Calculated properties

formula	symmetry	system	method	result
Mg4NiRh6As6	I-4m2, #119	-	DFT (r2SCAN)	magnetic moment per atom 0.0 Bohr magnetons per atom
TaNiB2	Pnma, #62	-	DFT (r2SCAN)	magnetic moment per atom 0.0 Bohr magnetons per atom
Li7Ba6Cu3MgGe4Si2S24	P2, #3	P incorporated on the S sublattice (P_{S})	r2SCAN, against HSE06's band edges	deepest defect energy level (above the VBM or below the CBM, whichever is closer) 1.06 eV; energy of the defect's acceptor level (E_VBM = 0) 1.06 eV; defect capture barrier Eb (classical) 0.97 eV
MgIn30MoO32	P4mm, #99	-	DFT (r2SCAN)	mean atomic volume 18 Å³/atom
EuRhAsF	P4/nmm	-	DFT (r2SCAN)	density 8.23 g/cm3; atomisation energy per atom 5.01 eV per atom; total DOS at the Fermi energy 0.466 per eV per atom
LiBiS2	I4_1/amd, #141	-	HSE06 with spin-orbit coupling	Eg,dir − Eg (HSE06+SOC) 0.00 eV; decrease in the HSE06 bandgap on including SOC 0.98 eV
YNiGe	P6_3/mmc, #194	-	DFT (r2SCAN)	largest local moment 0.23 Bohr magnetons; Js 0.08 T; magnitude of the spin polarisation of the Fermi-level density of states 19 %; energy gain of the FM state over the most stable alternative spin configuration 9 meV per magnetic atom
Ba2SnTe4	Ama2, #40	-	r2SCAN+rVV10	compression modulus 22 GPa
NaPb14GdTe24	P1, #1	-	r2SCANh	magnetic moment per atom 0.2 Bohr magnetons per atom
TiV2O4(OH)2	P2_1/c, #14	-	r2SCAN+U	mean atomic volume 10 Å³/atom
AgIrO3	Pmma, #51	-	DFT (r2SCAN)	mean atomic volume 12 Å³/atom
HgZn2Ge3I12	Pm	Ga on Ge's site	the study of a defect (r2SCAN+rVV10, against HSE06's band edges, with one trapped carrier's self-interaction removed)	dopant formation energy at mid-gap 0.78 eV